Simulation summary

compound  case  theory  remark  segregation energy from a substitutional site in bulk Cu (negative if bound) (most stable site) [eV]
Al at the Σ11 (332)[1-10] symmetric tilt grain boundary in fcc Cu  one solute atom per 1.20 nm²  r2SCAN  this method missed its lab check  -0.12